Simulation summary

| formula | symmetry | functional | thermopower S (undoped, T = 900 K) [μV/K] |
|---|---|---|---|
| HgAs$_{2}$O$_{6}$ | P$\bar{3}$1m | r2SCAN + SOC | -473 |